First-principles data

HfTaSe2Te2 in No. 8, 2D slab, thickness of 3 layers by optB86b-vdW -> calculated band gap 0.00 eV
TiV3 in Fm-3m by HSE03 -> density of states within about 0.4 eV of the Fermi energy 1.448 states/eV per atom
MoRu4Al3 in P4/mmm, neutral Al vacancy (site 2 of 3), 32-atom cell, from the pure elements by GGA-PBEsol -> E_form 4.46 eV
LiSnBr3 in No. 11, (010) surface plane, 8.6 Å thick film by GGA-PBEsol -> γ_surf 0.12 J/m2
Sc4BiS2 in No. 11, As atom occupying a Bi lattice site, site fraction 1/4 by r2SCAN meta-GGA -> cell length a 3.818 angstrom, lattice parameter b 12.37 angstrom, cell length c 6.351 angstrom, doped-site bond distance d_avg, averaged over the 8 nearest neighbours 2.931 angstrom, lattice volume change on a per-atom basis -1.976 %
CaPS3 in No. 12 by DFT-LDA -> harmonic average of the effective mass of holes over crystal directions 1.115 m₀
HgGa4Sb4Te in No. 160, (11-20) surface plane, 4.4 Å thick film by r2SCAN+SOC (remark: doubtful: it includes the strain energy of another functional's geometry) -> γ_surf 0.36 J/m2
RbFeS2 in No. 15 by MACE-MPA-0 (machine-learned potential) -> enthalpy of formation -0.78 eV/atom